Calculated properties

[DFT-r2SCAN] Al2 Cu2 O5 (R3̄m) (remark: the magnetic order is undecided): magnetic moment = 0.22 μ_B/atom
[DFT-r2SCAN] As1 Fe1 O1 Sr1 (Pm): magnetic moment = 0.00 μ_B/atom
[DFT-r2SCAN] Fe2 Pd1 Pt1 (P4/mmm): magnetic moment = 1.76 μ_B/atom
[DFT-r2SCAN] Ga2 Ge3 In1 (Ama2): magnetic moment = 0.00 μ_B/atom
[DFT-r2SCAN] Cr2 Ge1 Se6 Zr1 (Fdd2): magnetic moment = 0.60 μ_B/atom
[DFT-r2SCAN] Cs2NiO3 (Cmce): magnetic moment = 0.00 μ_B/atom
[HSE06+D3] Ag1 O5 P1 Ru1 (P2₁2₁2₁): magnetic moment = 0.00 μ_B/atom
[DFT-r2SCAN] Cu3 Nb4 (P6/mmm): magnetic moment = 0.00 μ_B/atom
[DFT-PBEsol] K12Ti13Te26 (R-3) (remark: the magnetic order is undecided): magnetic moment = 0.23 μ_B/atom
[DFT-r2SCAN] Ga1 Nb1 O2 (Pm): magnetic moment = 0.00 μ_B/atom
[DFT-r2SCAN] As2 Ba1 Ti1 (Cccm): magnetic moment = 0.00 μ_B/atom
[DFT-r2SCAN] Ga1 Si2 V1 (C2) (remark: the magnetic order is undecided): magnetic moment = 0.07 μ_B/atom
[r²SCAN+rVV10] Mn3Te2Cl4 (P21/c): magnetic moment = 0.00 μ_B/atom
[DFT-r2SCAN] As3 O12 Rb3 Y2 (R3̄c): magnetic moment = 0.00 μ_B/atom
[DFT-r2SCAN] O7 S1 Sr1 Ta1 (P1̄) (remark: the magnetic order is undecided): magnetic moment = 0.05 μ_B/atom
[DFT-r2SCAN] Ca1 Ir1 O4 (C2/c): magnetic moment = 0.00 μ_B/atom
[DFT-r2SCAN] Co2 N5 Ta1 Zr2 (Cm): magnetic moment = 0.00 μ_B/atom
[DFT-r2SCAN] O1 Zn2 (Pm): magnetic moment = 0.00 μ_B/atom
[DFT-r2SCAN] Ag1 H6 K2 Mn1 (Fm3̄m): magnetic moment = 0.40 μ_B/atom
[DFT-r2SCAN] Be1 Li1 P1 (P4/nmm): magnetic moment = 0.00 μ_B/atom
[DFT-r2SCAN] CsKCoH3 (C2/m): magnetic moment = 0.00 μ_B/atom
[r²SCAN+rVV10] In1 S1 (R3̄m): magnetic moment = 0.00 μ_B/atom
[DFT-r2SCAN] H4 O4 Pt1 Th3 (P4/mmm) (remark: the magnetic order is undecided): magnetic moment = 0.07 μ_B/atom
[DFT-r2SCAN] SrW4Ge (P-6m2): magnetic moment = 0.00 μ_B/atom